DFT results

Formula; Space group; Case; Theory; Remark; Result
diamond cubic Si; Fd-3m; Ag on Si's site next to interstitial H, charge 0, spin 1, about C3v symmetry, nucleus: Ag with 1 H at 1.96 Å and 3 Si at 2.43 to 2.44 Å, part of the defect, 2.43 Å from the atom with the most spin; HSE06; "transition-metal guests' couplings missed their lab check; not fully relaxed; the orbital term is left out, and may be large"; ¹⁰⁷Ag dipolar hyperfine coupling T (A_∥ = a_iso + 2T) 10.5 MHz
monoclinic HfO2; P21/c; Lu on Hf's site next to W on Hf's site, charge +1; r²SCAN; -; "Bader effective charge of an individual O atom at a distance of 1.2 Å from the defect center -1.22 e; Bader effective charge of an individual O atom at a distance of 1.3 Å from the defect center -1.15 e; Bader effective charge of an individual O atom at a distance of 2.4 Å from the defect center -1.17 e; average Bader charge of 2 O atoms 2.6 Å from the defect center -1.31 e; Bader effective charge of an individual O atom at a distance of 2.7 Å from the defect center -1.35 e; Bader charge on a single O atom at 3.1 Å from the defect centre, the lower of 2 distinct values there -1.37 e"
SiO2; P3121, trigonal; cleavage along the (01-11) plane, α-quartz structure, cut between atomic planes 0.94 Å apart, with O outermost on both sides; r²SCAN; the indices depend on the axes' setting, which may be turned 180° about c from the usual one; "energy per unit area to pull the two half-crystals rigidly apart by 1.4 Å 4.716 J m⁻²; energy per unit area to pull the two half-crystals rigidly apart by 1.9 Å 5.375 J m⁻²; energy per unit area to pull the two half-crystals rigidly apart by 2.6 Å 5.692 J m⁻²; energy per unit area to pull the two half-crystals rigidly apart by 3.6 Å 5.806 J m⁻²; rigid separation energy in the large-separation limit 5.826 J m⁻²"
AlN; -; Ge(Al)–Hf(Al) center, charge -1, spin 1/2, about Cs symmetry, nucleus: Al with 4 N at 1.87 to 1.90 Å, 3.01 Å from the atom with the most spin, mean of 2 alike; HSE06; the isotropic part lacks core polarization; "a_iso(²⁷Al) 4.68 MHz; ²⁷Al anisotropic hyperfine constant b (A∥ = a + 2b) 1.22 MHz"
amorphous InGaZnO4 with a surface OH density of 6.9 nm⁻²; -; "band of the bend of OH bonded to Ga and In (the higher in wavenumber of 2 such; one mode per cell) at the reacting site after the step O-ZrCl3* + H2O → O-ZrCl2(OH)* + HCl (earlier: ZrCl4 binds at O-H and loses Cl as HCl), 1.2 nm² cell"; PBEsol; "not checked against measurements; one small patch, and a learned potential made the glass; other bonds also changed, which the equation doesn't show; the product may have lower forms"; I_IR per cell (E ⊥ surface) 3.7 km/mol
indium zinc oxide (amorphous, 1 In per 2 Zn); -; "Zn atom (neighbours O at 1.93, 1.95 and 1.98 Å; H at 1.87 Å; nearest metal Zn at 2.91 Å; 1.87 Å from the defect) at interstitial H (charge -1; as H on metal; nearest metals Zn at 1.9 Å, In at 1.9 Å, Zn at 1.9 Å, Zn at 3.2 Å and Zn at 3.2 Å)"; LAK ΔSCF on r²SCAN geometries; "not checked against measurements; a learned potential made the glass; usually not the lowest form at this charge; includes a lasting rearrangement of the glass; without the cell's charged background, about 0.2 eV higher per unit of positive charge"; ΔE_B(Zn 2p) with respect to the pristine-film Zn average 0.23 eV
perovskite BaTiO3/BaSnO3 (001) superlattice; -; 3 and 1 cation planes in turn, stress-free, space group Amm2, pseudocubic axes a ≤ b, single domain at 0 K and fixed strain; r²SCAN+rVV10 with PBEsol's Born charges and ε∞; "this method missed its lab check; the cell is polar, so this may be a frozen ferroelectric's response"; "out-of-plane dielectric constant between fields of ±1 MV/cm 48.2; electric-field-induced polarisation along the stacking direction at 1 MV/cm 4.18 μC cm⁻²; stored energy density at an out-of-plane field of 1 MV/cm 2.07 J/cm³"
ZrSiO4; I41/amd; Al on Si's site next to P on Si's site, charge 0; r²SCAN; such values missed their lab check; "O 1s XPS binding energy shift from the pristine host (initial-state approximation, one atom 4.1 Å away from the defect center) -0.04 eV; O 1s XPS binding energy shift from the pristine host (initial-state approximation, one atom 4.2 Å away from the defect center) 0.07 eV"
clean iridium (111) surface; -; ordered monolayer of the alcohol C18H38O (R-OH → RO* + ½ H2, R = octadecyl), 4.49 molecules per nm², 2 per cell; r²SCAN+rVV10 on rev-vdW-DF2 geometries; not checked against measurements; bare-substrate work function 5.64 eV
loss of one O atom from adsorbed HCHO to the Ru(0001) surface, leaving CH2* and O*, at a CO precoverage of 9.8 per nm²; -; 1.02 nm² cell; r²SCAN+rVV10//rev-vdW-DF2; not checked against measurements; ΔE of reaction with adsorbates at infinite separation -0.83 eV
rhombohedral BaTiO3; -; Co(i); HSE06; "a lower state may be missing; this method missed its lab check on levels"; free-to-bound emission linewidth at 300 K (electron capture in charge state +3) 0.61 eV
gallium zinc oxide (amorphous, 2 Ga per 1 Zn); -; "O atom (neighbours Ga at 1.91 Å (which has 3 O), Zn at 1.94 Å (4 O), Zn at 2.11 Å (4 O), Zn at 2.13 Å (4 O); 2.37 Å from the defect) at an O vacancy (charge 0; the missing O was bonded to 2 Ga and 1 Zn; nearest metals Ga at 1.4 Å, Ga at 1.5 Å, Zn at 2.1 Å, Zn at 3.1 Å and Ga at 3.1 Å)"; LAK with a full core hole on r²SCAN geometries; "such values missed their lab check; a learned potential made the glass"; "shift in the O K-edge absorption threshold with respect to the same atom without the defect -0.40 eV; O K-edge absorption centroid shift relative to the same atom without the defect -0.03 eV"
monoclinic ZrO2; P21/c, monoclinic; Mg(Zr)–N(O) center, charge +2, spin 1/2, on the O site with 3 Zr at a mean 2.09 Å, about C1 symmetry, nucleus: Zr with 7 O at 2.04 to 2.47 Å, 3.54 Å from the atom with the most spin; r²SCAN on HSE06 geometries; "the isotropic part is numerically unsure by about 3 MHz; the isotropic part lacks core polarization; in a test radical the isotropic part was over 25% off the all-electron value"; ⁹¹Zr isotropic hyperfine coupling constant -4.21 MHz
amorphous In-Ga-Zn-O (In:Ga:Zn = 1:1:2); -; "H that isn't a hydroxyl's at an O vacancy holding one H (charge 0; with one electron trapped on metals)"; r²SCAN; "not checked against measurements; a learned potential made the glass; such forms are almost never the stable ones; some sites may ionize in a larger cell; some sites have a separate and much higher structure than the next lower charge's"; "site-averaged isotropic hyperfine constant of ¹H (22 sites) 44 MHz; lowest of 22 site values of the isotropic ¹H hyperfine parameter 4.0 MHz; highest isotropic hyperfine constant a_iso of ¹H across 22 sites 221 MHz; 1σ width of the distribution of ¹H isotropic hyperfine couplings over 22 sites 52 MHz; ¹H isotropic hfc, mean over 4 sites where it bonds to 1 Ga and 1 Zn 32 MHz; ¹H isotropic hfc, mean over 3 sites where it bonds to 1 In and 1 Zn 61 MHz"
tetragonal SrTiO3; I4/mcm, tetragonal; Cd(Ti), net spin 1 μB at charge -1 and 0 μB at charge -2; DD-r²SCAN + one-dimensional multiphonon theory with HSE06 coupling; "one charge is never the lowest (negative U); depends on the cell's size; may include a distortion of the host itself; from an extrapolated curve; other routes probably dominate; such values missed their lab check badly, and real capture can be far faster"; direct nonradiative multiphonon hole capture cross section at T = 300 K, initial charge state -2 1.5e-16 cm²
GaN; -; Zn(Ga)–V(Ga) center, charge -1, spin 3/2, about C1 symmetry, nucleus: N with 2 Ga at 1.90 Å and 1 Zn at 1.97 Å, with the most spin; DD-PBE0 on HSE06 geometries; -; "isotropic hyperfine parameter A_iso of ¹⁴N 10.9 MHz; ¹⁴N dipolar HFCC A_dip (A∥ = A_iso + 2A_dip) 12.3 MHz; ¹⁴N nuclear quadrupole coupling constant 4.24 MHz; Voronoi atomic spin population ρ 0.819 electrons"
bare anatase TiO2(101); -; reaction Ti* + 2 Zn(CH3)2(g) → [2 Zn in Ti's place]* + Ti(CH3)4(g) at a top Ti atom (originally bonded to 5 O), 1.55 nm² cell; rev-vdW-DF2//r²SCAN+rVV10; not checked against measurements; calculated reaction energy of the conversion reaction 3.95 eV
antipolar Pbca-Hf0.5Zr0.5O2 with 3.12% of the host cations replaced by barium and 1.56% of the oxygen sites left vacant to compensate; -; clamped to the polar phase's (111) plane at +3% biaxial strain, in its own lowest orientation, one quasi-random Zr16Hf15BaO63 cell; r²SCAN+rVV10; -; "O effective coordination number 3.3; average length of bonds to O 2.153 angstrom"
reaction Si3H8* → SiH3SiH2* + SiH3* on Ni/Si-terminated NiSi(111) precovered with 1.9 (EtCp) per nm²; -; 1.54 nm² cell; optB88-vdW//rev-vdW-DF2; "the same calculation in rev-vdW-DF2 missed its lab check on clean surfaces' barriers; the barrier may be too high, as the path starts above the reactants' lowest state; the saddle has no imaginary mode on a rigid slab; an earlier saddle may be higher"; "forward activation barrier from the adsorbed reactant 0.69 eV; activation barrier for the back reaction starting from separately adsorbed products 2.28 eV; apparent activation barrier, referenced to the gas-phase reactant 0.06 eV"
hydrogen abstraction from N2H4* by hfac* yielding NH2NH* and Hhfac* on the (100) face of rhodium; -; Hhfac: hexafluoroacetylacetone (enol), hfac: hexafluoroacetylacetonate; RPBE//rev-vdW-DF2; not checked against measurements; ΔE of reaction with adsorbates at infinite separation -0.21 eV
Si3H8* → SiH3SiHSiH3* + H* on Co/Si-terminated CoSi(100) with 1.3 iPr-amd per nm²; -; 1.56 nm² cell, iPr-amd: N,N'-diisopropylacetamidinate; rev-vdW-DF2; "this method missed its lab check on clean surfaces' barriers; the clean surface's cell may differ in width; the clean surface's value is doubtful"; transition-state energy relative to that on the clean surface, both referenced to the gas phase 0.23 eV
single Ti adatom on Al(111) with both in-plane lattice constants reduced by 3%; -; -; r²SCAN+rVV10; functionals disagree on its spin; "shortest interatomic distance to Al at the equilibrium adsorption site (lowest in energy) 2.38 angstrom; adatom height at the lowest-energy site, relative to the outermost atom of the clean surface 1.78 angstrom; magnitude of the adatom's Hirshfeld magnetic moment (spin only) at the lowest-energy site 1.54 Bohr magnetons"
θ-Al2O3; C2/m; F on O's site next to Ga on Al's site, in its lowest form at each charge; DD-r²SCAN; "the pair may not be bound; not checked against measurements"; "relaxation volume of the defect with charge +1, electron chemical potential at the VBM 3.5 Å^3; charge-state +1 relaxation volume, Fermi level pinned to the conduction band edge 10.7 Å^3; strain derivative of the defect formation energy, dE_f/dε, for biaxial tension in the (001) plane, q = +1, E_F at the VBM -72 meV/%; slope of defect formation energy vs. tensile strain, uniaxial stress along [100], charge +1, Fermi level at the valence band edge -11 meV/%"
Ge(111) with every atop Ge site capped by one H atom; -; ordered monolayer of the alkene C6H12 (Ge-H* + R-CH=CH2 → Ge-CH2CH2R*, R = butyl), 4.81 molecules per nm², 2 per cell; rev-vdW-DF2; "this kind of calculation missed its lab check; such tilts were far too large"; mean θ_tilt (tail axis to surface normal) 39.5 °
amorphous In-Ga oxide (In:Ga = 2:1); -; "Ga atom (bonded to 4 O; 3.19 Å from the defect) at interstitial H (charge -1; as H on metal; nearest metals In at 1.8 Å, In at 2.0 Å, In at 2.1 Å, Ga at 3.2 Å and In at 3.5 Å)"; LAK on r²SCAN geometries; "such values missed their lab check; a learned potential made the glass; usually not the lowest form at this charge"; ⁷¹Ga NMR quadrupolar coupling parameter C_Q 7.3 MHz
CdTe; -; In(Cd)–V(Te) center, charge +1, atom: Te with 3 Cd at 2.81 to 2.84 Å and 1 In at 3.11 Å, 3.1 Å from the defect; r²SCAN ΔSCF; such values missed their lab check, which had only other elements; "binding-energy shift of the Te 3d photoemission peak from its position in the defect-free material 0.03 eV; initial-state component of the tellurium 3d XPS chemical shift, referenced to the defect-free host 0.07 eV; screening contribution to the Te 3d binding-energy shift with respect to the pristine crystal -0.04 eV"
bare hexagonal La2O3(0001); -; ordered monolayer of the phosphonic acid C18H39O3P (R-PO(OH)2 → RPO3H* + H*, R = octadecyl, H* on a surface anion), 4.99 molecules per nm², 2 per cell; r²SCAN+rVV10 on rev-vdW-DF2 geometries; "this kind of calculation missed its lab check; such changes were mostly too negative; protons moved, so the layer isn't quite the equation's product; includes a rearrangement of the surface"; ΔΦ (vacuum level shift, no band bending) 0.31 eV
the aqueous cleavage of the Si-H bond of SiH-H on an edge of a ten-atom cage cut from silicon and capped with H, as on a (100) face (a cluster model of silicon) by NH2O⁻; -; 3 further explicit waters, etchant at 1 mol/L, associative path; LC-ωPBE-D3(BJ)/SMD//B3LYP-D4; this method missed its lab check; "Gibbs free energy barrier at 25 °C (largest rise from the reactants or any preceding minimum) 67.7 kJ mol⁻¹; per-bond log10 TST rate (rate in s⁻¹) for 1 M etchant at T = 25 °C 0.9"
amorphous In-Zn oxide (In:Zn = 5:1); -; O atom (bonded to 4 In at 2.08 to 2.53 Å), defect-free, quenched sample 6; r²SCAN; "such values missed their lab check; a learned potential made the glass"; "¹⁷O C_Q 3.20 MHz; asymmetry parameter of the nuclear quadrupole interaction 0.10"
Al/Nb-substituted SrZrO3 in the perovskite structure (1 Zr-site Al and 1 Zr-site Nb per 8 f.u.); -; lowest arrangement found, stress-free, space group P-1; r²SCAN+rVV10; not checked against measurements; "mean Al–X distance (X = bonded atom) 1.962 angstrom; minimum first-shell bond length R_min of Al 1.931 angstrom; effective coordination number (ECoN) of Al 5.8; maximum deviation of aluminum from its ideal crystallographic position 0.00 angstrom; maximum deviation of oxygen from its ideal crystallographic position 0.54 angstrom"
normal spinel MgAl2O4; -; Ag(i), in the growth that favours it most, with chemical potentials relative to the elements of 0 eV for Ag; r²SCAN with HSE06 band edges; "a lower state may be missing; an unsure finite-size correction; not checked against measurements"; "formation energy (charge +4, Fermi level at VBM) 0.16 eV; formation energy (charge +3, Fermi level at VBM) 0.23 eV"
GaAl3P4; P-43m, cubic; Cd(Ga), an ordered alloy; r²SCAN with HSE06 band edges; this method missed its lab check; "highest stable charge state 1 e; lowest stable defect charge state -1 e"